DFT results

We ran TASK on r2SCAN geometries on 1.4×10²¹ cm⁻³ Mg-doped InAlP₂ (P-4m2 host, Al-site dopant fraction 12.5%) (ordered alloy supercell, periodic charge-neutral doping, pristine r2SCAN lattice constants, SOC not included) (remark: the same calculation in HSE06 missed its lab check) and found that its optical effective mass (undoped host with as many holes in rigid bands) is 0.676 m_e and its unscreened plasma energy (undoped host with as many holes in rigid bands) is 1.67 eV.